Simulation summary

[r2SCAN+rVV10] Ge2Se6Si (No. 122), (116) face: γ_surf = 0.6 J m⁻²
[r2SCAN+U] Gd3FeO6 (gadolinium iron oxide) (No. 36): calculated direct gap Eg^dir = 3.27 eV
[DD-r2SCANH with spin-orbit coupling] Ag5Au3S4 (silver gold sulfide) (No. 1): calculated band gap = 2.0 eV
[DFT-r2SCAN] Sr2Bi2S5 (P-3m1), neutral S vacancy, S-rich: energy of formation = 2.0 eV